Simulation summary

* monoclinic TiAlNb2C4(010) surface (space group C2/m), 4.6 Å thick film: r2SCAN+SOC WF 4.27 eV
* tetragonal BaSr3Zn2(110) surface (space group P4mm), 5.5 Å thick film: HISS WF 2.61 eV
* hexagonal MoRuGe(11-20) surface (space group P-6m2), 8.4 Å thick film: DFT-r2SCAN WF 4.64 eV
* orthorhombic Mg3IrCu(001) surface (space group Cmcm), 8.9 Å thick film: r2SCAN+SOC WF 3.86 eV
* WRhPt (space group Imm2), (100) surface, 6.8 Å film: DFT (LDA) WF 4.93 eV
* LaSnO (space group P4/nmm), (100) surface, 4.0 Å film: DFT-HSE06 (remark: doubtful) WF 3.36 eV
* cubic NbRh3(111) surface (space group Pm-3m), 11.1 Å thick film: DFT-HSE06 WF 4.88 eV
* tetragonal Sc2AlSi2(100) surface (space group P4/mbm), 13.1 Å thick film: r2SCAN+rVV10 WF 3.64 eV
* orthorhombic Ni8ZnSi2(010) surface (space group Immm), 9.3 Å thick film: rMS-RPBEl WF 4.75 eV
* rhombohedral Sc2AsSb(11-20) surface (space group R-3m), 5.9 Å thick film: DFT-PBEsol WF 4.24 eV
* monoclinic Zr3Se4Te2 (space group C2/m), 2D sheet, 2-layer slab: DFT (LDA) WF 5.32 eV
* tetragonal Ti5AlSb2(101) surface (space group I4/mcm), 6.9 Å thick film: DFT-r2SCAN WF 3.79 eV
* tetragonal TiCo2Sn(110) surface (space group P4/mmm), 8.7 Å thick film: DFT (LDA) (remark: doubtful) WF 4.34 eV
* rhombohedral GaGeSb(10-11) surface (space group R-3m), 14.5 Å thick film: DFT-HSE06 WF 4.60 eV
* VIr2Zn (space group P4/mmm), (110) surface, 7.9 Å film: DFT-r2SCAN WF 4.97 eV
* orthorhombic YGe(100) surface (space group Pnma), 3.9 Å thick film: optB86b-vdW WF 3.01 eV
* orthorhombic TiNiAl2(001) surface (space group Cmcm), 6.2 Å thick film: r2SCAN+rVV10 WF 4.02 eV
* tetragonal UBiTe(001) surface (space group P4/nmm), 8.9 Å thick film: DFT (LDA) WF 4.30 eV
* CuAlGe (space group F-43m), (110) surface, 6.1 Å film: TM WF 4.66 eV
* tetragonal Pd2Si(100) surface (space group P4/nmm), 5.6 Å thick film: DFT-PBEsol WF 4.65 eV [experiment: Pd2Si (P-62m): work function 5.1 eV (approximate mid-value of reported values)]
* KAu3Sn3 (space group Pmmn), (001) surface, 9.3 Å film: DFT-r2SCAN WF 4.35 eV
* orthorhombic Sc2SiSe(010) surface (space group Cmcm), 10.4 Å thick film: DFT-HSE06 WF 3.40 eV
* orthorhombic W4Mo4Cr(010) surface (space group Fmmm), 9.3 Å thick film: DFT-r2SCAN WF 4.30 eV
* monoclinic MoVSeTe3 (space group C2/m), 2D sheet, 3-layer slab: rVV10 (remark: doubtful) WF 5.33 eV